DFT results

According to r2SCAN, MoO3 (Pc) has an average volume of molybdenum atoms by Bader partitioning of 9.0 Å^3 and an average volume of oxygen atoms by Bader partitioning of 14.8 Å^3.

At the r2SCAN level, Ba4PtAu2 (C2/m) shows an average volume of barium atoms by Bader partitioning of 36.6 Å^3, an average volume of platinum atoms by Bader partitioning of 43.9 Å^3 and an average volume of gold atoms by Bader partitioning of 46.2 Å^3.

According to r2SCAN, Al2SnS4 (Cccm) has an average volume of aluminum atoms by Bader partitioning of 5.1 Å^3, an average volume of tin atoms by Bader partitioning of 23.5 Å^3 and an average volume of sulfur atoms by Bader partitioning of 30.9 Å^3.

According to r2SCAN, CaPd2As (Pnma) has an average volume of calcium atoms by Bader partitioning of 13.2 Å^3, an average volume of palladium atoms by Bader partitioning of 20.9 Å^3 and an average volume of arsenic atoms by Bader partitioning of 19.1 Å^3.